DFT results

When Fe2Al(101) (space group No. 139) (film 13.6 angstroms in thickness) is calculated with GGA-PBEsol, the surface energy is 2.5 J/m2.
When an ultrathin sheet of ordered WS0.5Te1.5 (space group No. 6) (1 ML) is calculated with r2SCAN+rVV10 (remark: doubtful), the work function is 5.0 eV.